Calculated properties

Cu in Fm-3m, ordered alloy with W on 1 of 16 Cu sites, neutral Cu15W cell of symmetry Im-3m, in tension along [110], other stresses relaxed by r²SCAN -> elastic strain energy per atom under a tensile strain of 1% 0.5 meV per atom, elastic strain energy per atom under a tensile strain of 2.5% 2.8 meV per atom, elastic strain energy per atom under a tensile strain of 5% 9.5 meV per atom, elastic strain energy per atom under a tensile strain of 6.2% 13.5 meV per atom, elastic strain energy per atom under a tensile strain of 6.9% 15.7 meV per atom, elastic strain energy per atom under a tensile strain of 7.5% 17.6 meV per atom